Simulation summary

FePt2Zn (P4/mmm, no. 123), +2.4% biaxial strain parallel to (001) | BLYP | density of states N(E) averaged over approximately EF ± 0.2 eV: 0.457 states/eV per atom | ⟨vF⟩: 5.402 10⁵ m/s | spin polarization near the Fermi level: -51.15 % | maximum spin magnetic moment on a single atom: 3.044 μB
InGa2BSb4 (R3m, no. 160), P = 4 GPa | PBEsol | density of states N(E) averaged over approximately EF ± 0.2 eV: 0.110 states/eV per atom
Sc2ZrPd (P4/mmm), +0.5% biaxial strain in the (001) plane | TASK (remark: doubtful: the average over energy may be far from the value at the Fermi level itself, and can even change the other way) | density of states N(E) averaged over approximately EF ± 0.2 eV: 0.994 states/eV per atom
Pt2Mo-type VNi2 (Immm), +3.6% biaxial strain in the (001) plane | LDA | density of states N(E) averaged over approximately EF ± 0.2 eV: 0.965 states/eV per atom | ⟨vF⟩: 3.212 10⁵ m/s
V2Rh2GaAl (P-6m2, no. 187) | WC | density of states N(E) averaged over approximately EF ± 0.2 eV: 0.587 states/eV per atom
Zr2AgNiCu2In2 (P-4m2) | r²SCAN+rVV10 | density of states N(E) averaged over approximately EF ± 0.2 eV: 0.243 states/eV per atom
SrNiCuAu (Pm, no. 6), +0.5% biaxial strain parallel to (100) | HSE06 | density of states N(E) averaged over approximately EF ± 0.2 eV: 0.277 states/eV per atom
PtAgCu2Al6 (P3m1, no. 156) | LDA | density of states N(E) averaged over approximately EF ± 0.2 eV: 0.292 states/eV per atom
K4IrS4 (C2/m, no. 12) | PBEsol+SOC (remark: not the ground state) | density of states N(E) averaged over approximately EF ± 0.2 eV: 0.540 states/eV per atom | maximum spin magnetic moment on a single atom: 1.174 μB | largest absolute orbital contribution to an atom's magnetic moment: 0.315 μB
Hf2Ti2Al3 (P6/mmm, no. 191), ε_[1-100] = +1.5%, uniaxial | r²SCAN | density of states N(E) averaged over approximately EF ± 0.2 eV: 0.435 states/eV per atom | strain energy per atom: 2.657 meV atom⁻¹ | uniaxial stress (tension positive): 3.401 GPa
TaVPt8 (Cmmm, no. 65), fixed ZrTaPt8 cell | rMS-RPBEl (remark: doubtful: the average over energy may be far from the value at the Fermi level itself, and can even change the other way) | density of states N(E) averaged over approximately EF ± 0.2 eV: 1.194 states/eV per atom
GaBSbAs (Pmm2, no. 25) | WC | density of states N(E) averaged over approximately EF ± 0.2 eV: 0.049 states/eV per atom